DFT results

crystal, symmetry, theory, me* [m₀]
BiTaO4, "Pnc2, orthorhombic", r2SCAN, 1.90
P2Te2O9, "Cc, monoclinic", r2SCAN, 4.70
CaSnF6, "Fm-3m, cubic", r2SCAN, 0.76
BaSrSbI, "R3m, rhombohedral", r²SCAN+rVV10, 0.60
Pm5Re2O12, "C2/m, monoclinic", r2SCAN, 8.30
FeBe4Si, "F-43m, cubic", r2SCAN, 0.76
NaTbO2, "I4_1/amd, tetragonal", r2SCAN, 0.40
C6H4BrClO, "P2_1/c, monoclinic", r²SCAN+rVV10, 4.10
Sr2TaWO6, Fm-3m, r²SCAN+U, 0.62
CaHfO3, Imma, r2SCAN, 0.68
FrBa2Zn2F9, "R3m, rhombohedral", r2SCAN, 0.47
CsCmTe2, P63/mmc, r²SCAN+rVV10, 0.54
CsCmPo2, "R-3m, rhombohedral", r²SCAN+rVV10, 0.56
PaHTeS, "R3m, rhombohedral", r²SCAN+rVV10, 11.00
LiCu2UCl8, "P-1, triclinic", r²SCAN+U, 6.80
Ba2GaGeP, "P2_1/m, monoclinic", r²SCAN+rVV10, 0.47
CdFe2AsO4, "C2/c, monoclinic", r²SCAN+U, 0.16
Na3LiNiRuO6, "C2, monoclinic", r²SCAN+U, 18.00
Ag2OsCl6, "R-3, rhombohedral", r²SCAN+rVV10, 2.50
C10H12IN3O, P-1, r²SCAN+rVV10, 11.00
Rb2KBi2Cl9, "P321, trigonal", r²SCAN+rVV10, 0.92
C2H14N2O6P2, "P2_1/c, monoclinic", r²SCAN+rVV10, 1.10
ordered Hf0.25Zr0.75O2, "I-42m, tetragonal", r2SCAN, 0.93
TlCdRhCl6, "P312, trigonal", r²SCAN+rVV10, 1.50
MgGaVO4, "P4_1, tetragonal", r²SCAN+U, 36.00
C16H12BrN, "C2, monoclinic", r²SCAN+rVV10, 4.10
RbHg2I, "Cmcm, orthorhombic", r²SCAN+rVV10, 0.51
K2V3O8 fresnoite, -, r²SCAN+U, 11.00
TlInGa2Cl8, "P-3, trigonal", r²SCAN+rVV10, 1.40
C3H12N12O3, "P-1, triclinic", r²SCAN+rVV10, 17.00
Ni2Te3O8, "C2/c, monoclinic", r²SCAN+U, 2.50
Tl3CeDy2S6, "C2/m, monoclinic", r²SCAN+rVV10, 4.10